Q: What does RPBE give for the Ru(0001)/HfAl(001) contact with hcp Ru below and CrB-type HfAl above (lowest layer listed first, 8 and 3 surface cells matched, strain within 2%, close-packed rows parallel) (remark: the same calculation in r2SCAN missed its lab check; an idealized interface)?
A: The work of adhesion of HfAl on Ru is 3.63 J m⁻².

Q: What does r²SCAN+rVV10//rev-vdW-DF2 give for CH₂C(O)CHC(CH₂)O* → CH₂C(O)CHC(CH)O* + H* on Pt(111) (remark: not checked against measurements)?
A: The reaction energy with each species adsorbed separately is 0.17 eV.

Task: estimate the RPBE result for the migration of a substitutional Mn impurity atom into a neighboring V_Rh in cubic Rh (rhodium) in No. 225 (migration path of 2.69 Å, initial-to-final site vector (0, 0.5, 0.5) in crystal coordinates) (remark: not checked against measurements).
Answer: migration energy E_m 0.94 eV

Task: estimate the HSE06 ΔSCF on r²SCAN+rVV10 geometries result for a Ta atom (bonded to 5 Cl, and to O of the surface) of intact adsorbed TaCl5 on Si(100)-2×1 surface saturated with H–Si–Si–OH dimers, all oriented the same way within a row (surface concentration Γ = 0.85 nm⁻²) (remark: its lab check passed, but had no case like this; its calibration, in a metal, may not carry over; less sure, as electrons probably drifted into a level that the hole pulls down; less sure for a transition metal in a compound).
Answer: Ta 4f7/2 XPS binding energy referred to the vacuum level of the surface before adsorption and calibrated to a single measured peak 31.19 eV

Q: What does optB88-vdW//rev-vdW-DF2 give for SiBr3 adsorbed on Si-terminated C49-TiSi2(021) (axes a < c < b) (remark: the same calculation in rev-vdW-DF2 missed its lab check; some starts fell apart, so it may be short-lived)?
A: The formation energy relative to HBr(g), SiH₄(g) and H₂(g) is -3.37 eV.

Task: estimate the rev-vdW-DF2 result for C-adatom-covered hexagonal MoSi₂(10-11) (Si-terminated) (lateral cell area: 1.07 nm²) (remark: not checked against measurements; the surface itself rearranges; lies above a mixture of thinner and denser layers in rev-vdW-DF2).
Answer: mean reaction energy per adsorbate for forming the adlayer from CH₄(g) and H₂(g), at 9.4 nm⁻² 2.20 eV

Task: estimate the DFT (r2SCAN) result for a Ga atom (with a share of the trapped electrons; neighbours O at 1.89, 1.98, 2.03 and 2.04 Å; nearest metal Ga at 2.45 Å; 1.5 Å from the defect) at an O vacancy (charge 0; the missing O was bonded to 3 Ga; nearest metals Ga at 1.4 Å, Ga at 1.5 Å, Ga at 2.3 Å, Ga at 3.2 Å and Ga at 3.6 Å) in amorphous Ga₂O₃ (remark: not checked against measurements; a learned potential made the glass; with the core hole its sign may differ).
Answer: initial-state chemical shift of the Ga 1s binding energy from its mean in the defect-free film -0.51 eV and initial-state Ga 1s core-level binding energy shift relative to the same atom in the defect-free structure -0.04 eV

Q: What does LAK on r²SCAN geometries give for an In atom (neighbours O at 2.06, 2.12, 2.15, 2.18 and 2.57 Å; nearest metal Ga at 3.08 Å; 2.17 Å from the defect) at an O vacancy (charge +1; the missing O was bonded to 3 In; nearest metals In at 1.9 Å, In at 2.2 Å, In at 2.3 Å, Ga at 3.0 Å and Zn at 3.1 Å) in amorphous In-Ga-Zn oxide (In:Ga:Zn = 4:2:3) (remark: a learned potential made the glass; it may ionize in a larger cell; this form is never the stable one in HSE06)?
A: The site-projected s spin magnetisation (PAW sphere) is 0.020 electrons, the atomic p spin population (PAW sphere) is 0.016 electrons and the d spin density integrated over the atom's PAW sphere is 0.005 electrons.